CrPb$_{2}$I$_{6}$ (#2); r2SCAN+rVV10; volume 39.4 Å^3/atom
Ni$_{2}$Cs$_{10}$O$_{4}$Te$_{3}$ (#47); PBE; volume 39.7 Å^3/atom